At the GGA-PBEsol level, a neutral Co-on-W antisite in W2CoPt [I4/mmm] (36-atom cell, from the pure elements) shows a formation energy E_f of 0.34 eV.

According to HSE, a neutral Ga-on-Cu antisite (site 1 of 2) in ZrCu6Ga6 [C2/m] (26-atom cell, from the pure elements) (remark: doubtful: it includes the strain energy of another functional's geometry) has a formation energy E_f of 0.64 eV.

At the HSE level, a (110) film of TaNbSi (about 9 Å thick ({112} on the underlying tetragonal axes), with Zr for the outermost Ta) shows a workfunction of 3.48 eV.

According to r²SCAN, neutral Al_Mo in MoAl2 [Cmcm] (Al-rich limit, 36-atom supercell) has a formation energy E_f of 0.42 eV.

According to PET-OMat-S (machine-learned potential), Co5Ge3 [P63/mcm] has a V/N of 12.6 Å³ per atom.

According to GGA-PBEsol, Fe_Co in Heusler HfCo2Sn [Fm-3m] (1 of 16 replaced) has a mean density of states in a window of roughly ±0.4 eV centred on EF of 0.527 states/eV per atom, a spin polarization near the Fermi level of -5.18 %, a total spin magnetic moment of the cell of 14.96 μB and a largest atomic spin magnetic moment of 1.185 μB.

According to r²SCAN, the (110) surface of SrLaAgIn [F-43m] (8.2 Å thick film) has a ⟨dNN⟩ of 3.267 angstrom, a distance between the top and bottom atomic planes of the slab of 6.012 angstrom and a shortest interatomic distance d_min of 3.102 angstrom.

At the GGA-PBEsol level, UAgCu4 [F-43m] (remark: not the ground state) shows a unit-cell edge length a of 7.033 angstrom. Experimentally, UAgCu4 (F-43m) has a = 7.115 Å (AuBe5 type).

According to r²SCAN, Cl_O (site 6 of 7) in K3Na3Nb8P5O35 [R32] (1 of 35 replaced) has an energy of substitution of 3.79 eV.

At the GGA-PBEsol level, a (001) film of CaIn2Ir4Ge4 (about 13 Å thick (on the ordered crystal's own axes), with Sn for the outermost Ge) shows a mean density of states in a window of roughly ±0.2 eV centred on EF of 0.416 states/eV per atom.

At the mBEEF level, neutral V_O (site 7 of 7) in MgZn6O7 [Cm] (28-atom cell, chemical potentials of the pure elements) (remark: doubtful: it includes the strain energy of another functional's geometry) shows a formation energy E_f of 5.23 eV.

According to HSEsol, the (10-10) surface of Hf2Si [P-62m] (6.3 Å film) (remark: doubtful: it includes the strain energy of another functional's geometry) has a surface formation energy of 2.55 J/m2.

At the MS0 level, the (100) surface of barium copper sulfur fluoride (BaCuSF) [P4/nmm] (16.1 Å thick film) shows an ionisation energy of 3.27 eV.

At the r2SCAN+D3(BJ) level, the (001) surface of CsO4Br [I41/amd] (14.8 Å thick film) shows a computed direct band gap of 4.333 eV.

At the r²SCAN level, the (11-20) surface of BaCa2Mg2In2 [R-3m] (7.6 Å film) shows a surface formation energy of 0.71 J/m2.

According to r2SCAN+D3(BJ), N_O in Sr2CoO2Br2 [I4/mmm] (1 of 10 replaced) has a unit-cell edge length a of 4.041 angstrom, a c-axis length of 16.56 angstrom, an average distance from the dopant site to its 2 nearest neighbors of 1.844 angstrom and a relative change in volume per atom of 0.035 %.

At the r2SCAN+rVV10 level, neutral W_i in VNbW2O10 [P4mm] (supercell size: 28 atoms) shows a total spin magnetic moment of the cell of 2 μB and a largest atomic spin magnetic moment of 0.712 μB.

According to SG4, the (100) surface of YAuO [P4/nmm] (7.6 Å thick film) has an ionisation energy of 3.82 eV.

According to DSH, Ge_O (site 3 of 5) in y-yttrium disilicate (1 of 28 replaced) (remark: doubtful) has a computed largest spacing between adjacent energy levels near the Fermi level of 3.322 eV.

At the PET-OMat-S (machine-learned potential) level, the (10-10) surface of LaRh2NiGa4 [R-3m] (3.6 Å thick film) shows a surface formation energy of 1.23 J/m2.

At the HSE level, the (010) surface of BaHfSe3 [Cmcm] (10.7 Å film) shows an EA of 3.82 eV.

According to HSE, the (11-20) surface of LiAuC2 [P-6m2] (9.4 Å thick film) has an EA of 4.40 eV.

According to HSE, SrPd2Bi2 [P-1] has a mean density of states in a window of roughly ±0.4 eV centred on EF of 0.381 states/eV per atom.

At the TM level, a neutral U vacancy in UV2 [Fd-3m] (24-atom cell) (remark: doubtful: the average over energy may be far from the value at the Fermi level itself, and can even change the other way) shows a mean density of states in a window of roughly ±0.4 eV centred on EF of 1.916 states/eV per atom.